First-principles data

PBEsol gives tetragonal Cu3AsTe4 (I-42m, no. 121) (remark: without LO-TO splitting) a highest Γ-point phonon frequency of 196 1/cm.